TiCu3In2 [P4/mmm] / AM05 / net moment 0.1 μB/atom
MgCa4Ba [No. 123] / DFT-PBEsol / density of states within about 0.2 eV of the Fermi level 1.315 states/eV per atom / Drude plasma energy (mean over directions) 2.859 eV / Drude plasma energy (in the basal plane) 2.947 eV / Drude plasma energy (along c) 2.672 eV / resistivity times mean free path, ρλ (mean over directions) 21.25 10⁻¹⁶ Ω m² / resistivity times mean free path, ρλ (in the basal plane) 21.44 10⁻¹⁶ Ω m²
InSi2 [No. 166], using the InGa2 cell parameters / OFR2 / computed band gap 0.0 eV
TlInZnSiTe4 [I222], +1.5% uniaxial strain along [100] / DFT-r2SCAN (remark: without LO-TO splitting) / top optical phonon 345 cm-1
HgAg2GeSe4 [No. 121] / DFT-PBEsol / density of states within about 0.2 eV of the Fermi level 0.114 states/eV per atom
TiIrZnAl [F-43m], -3% uniaxial strain along [111] / MS0 / computed band gap 0.2 eV
AsF3 [No. 40] / HSE06+D3 / lowest optical phonon at the zone centre (negative if imaginary) 41.94 cm⁻¹
CdAgNaGeSe4 [No. 82], uniaxially strained by +0.5% along [100] / GLLB-SC / computed smallest direct gap 1.936 eV
Hg4Cd3ZnMg4 [No. 215] / DFT-PBEsol / density of states within about 0.4 eV of the Fermi level 0.376 states/eV per atom / shear modulus (Hill average) 7.56 GPa / Young's modulus (Hill average) 21.56 GPa / elastic constant C11 55.67 GPa / elastic constant C12 45.26 GPa / elastic constant C44 9.70 GPa
LuHAt2 [No. 194], pressure: 4 GPa / rVV10 / volume 25 Å³/atom
Al2In2PSb3 [No. 115] / r²SCAN+SOC / mean electron mass 0.08 m_e
PtSrGe3 [No. 107], pressure: 5 GPa / DFT-PBEsol / lowest optical phonon at the zone centre (negative if imaginary) 94.23 cm⁻¹
Al2MnV [No. 216], uniaxially strained by -3% along [110] / DFT-PBEsol / energy relative to the unstrained cell 6.154 meV/atom / uniaxial stress, positive in tension -5.062 GPa
Mo2WHfTe8 [No. 5] / rVV10 / energy of formation -0.2 eV/atom
AlGa2As3 [No. 119] / N12 / volume 22 Å³/atom
MoLiNa2F6 [No. 225] / PBEsol+DMFT / largest lasting moment of a d shell in the paramagnet 2.847 μB / largest instantaneous moment of a d shell 2.946 μB
Cs2Rb2CdP2 [R-3m] / DFT-PBEsol / bulk modulus 15 GPa
GaCu3 [No. 221] / DFT-PBEsol / volume 12 Å³/atom
Nb3TiC2N2 [No. 139] / DFT-PBEsol / lowest optical phonon at the zone centre (negative if imaginary) 166.1 cm⁻¹
C15 Cr2Nb, +1% isotropic strain within the (001) plane / HISS / density of states within about 0.2 eV of the Fermi level 0.486 states/eV per atom / energy relative to the unstrained cell -4.552 meV/atom / mean in-plane stress, positive in tension -7.729 GPa
MgTi2Pt3 [P4/mmm] / DFT-HSE06 / energy of formation -1.0 eV/atom
RuRh [No. 221] / DFT-PBEsol / energy of formation 0.6 eV/atom
PtAuZn [I4mm] / PET-OMat-S (machine-learned potential) / elastic constant C44 50.17 GPa / Poisson's ratio (Hill average) 0.387 / longitudinal speed of sound in a polycrystal 3.521 km/s / transverse speed of sound in a polycrystal 1.511 km/s / elastic Debye temperature 202.6 K
InGa2BSb4 [R3m] / MACE-MPA-0 (machine-learned potential) / volume 28 Å³/atom